Ca2Cu(AsO4)2·2H2O (P21/c, No. 14) by DFT-r2SCAN => stiffness matrix element C44 36.5 GPa, stiffness matrix element C55 41.7 GPa, stiffness matrix element C66 33.6 GPa, stiffness matrix element C15 14.2 GPa, stiffness matrix element C25 10.2 GPa, stiffness matrix element C35 10.0 GPa
Pt2La3Ge4 (C2/m, No. 12) by DFT-r2SCAN => stiffness matrix element C11 145 GPa, stiffness matrix element C12 66.2 GPa, stiffness matrix element C13 59.9 GPa, stiffness matrix element C22 168 GPa, stiffness matrix element C23 74.4 GPa, stiffness matrix element C33 146 GPa
Ti3O3N2 (Cm, No. 8) by DFT-r2SCAN => stiffness matrix element C46 0.7 GPa
Zr7In3 (C2/m) by DFT-r2SCAN => stiffness matrix element C46 9.0 GPa
Pd3SrP (P4/nmm, No. 129) by DFT-r2SCAN => stiffness matrix element C11 149 GPa, stiffness matrix element C12 64.2 GPa, stiffness matrix element C13 101 GPa, stiffness matrix element C33 168 GPa, stiffness matrix element C44 43.9 GPa, stiffness matrix element C66 48.8 GPa
Zn4Cu5V (P4/mmm, No. 123) by DFT-r2SCAN => stiffness matrix element C11 173 GPa, stiffness matrix element C12 101 GPa, stiffness matrix element C13 130 GPa, stiffness matrix element C33 154 GPa, stiffness matrix element C44 109 GPa, stiffness matrix element C66 67.5 GPa
AlCu2Ca2 (Immm, No. 71) by DFT-r2SCAN => stiffness matrix element C44 29.2 GPa, stiffness matrix element C55 21.3 GPa, stiffness matrix element C66 50.4 GPa
MgRh6Al5 (Immm) by DFT-r2SCAN => stiffness matrix element C44 117 GPa, stiffness matrix element C55 120 GPa, stiffness matrix element C66 117 GPa